Simulation summary

Formula  Theory  Remark  Density of the insulating layer [g cm⁻³]  ε∞ of the gate dielectric
Ca0.7Si0.3O1.3/GaN stack  r2SCAN meta-GGA  a learned potential made the glass  2.873  2.850